With PBEsol, we obtain for Ru at the Σ3 (111)[1-10] symmetric tilt grain boundary in bcc W (one solute atom per 0.70 nm²) (remark: the same calculation in r2SCAN missed its lab check) a segregation energy from a substitutional site in bulk W (negative if bound) (most stable site) of -1.47 eV. With r2SCAN, we obtain for Cu at the coincidence interface of W(001) with TiN(001) (one solute atom per 0.80 nm², matched at 8:9 surface cells, rotated by 45°, TiN strained by -0.2% and -0.2%) (remark: not checked against measurements; an idealized interface, with no sites tried inside the TiN) a segregation energy from a substitutional site in bulk W (negative if bound) (most stable site) of -2.46 eV.